First-principles data

Within r2SCAN, NTa4 (P21/c) is found to have a volume of 15.6 Å³/atom.